First-principles data

| formula | symmetry | method | max. polar LO freq. [cm⁻¹] |
|---|---|---|---|
| tetragonal vanadyl phosphate | P4/n | r2SCAN and r2SCAN+rVV10 | 1174 |
| trigonal NaSr3GdP3O12F | P-3 | r2SCAN and HSE06 | 1136 |